Computed values

r²SCAN run on MoWS3Se, two-dimensional crystal, uniaxial strain εyy = -2%, y in-plane and ⊥ shortest lattice vector (remark: doubtful) finished: ionization energy = 6.06 eV